Computed values

formula	symmetry	method	volume per atom [Å3/atom]
monoclinic ordered PbS<sub>0.4</sub>Se<sub>0.6</sub>	#12	SevenNet-l3i5 (machine-learned potential)	29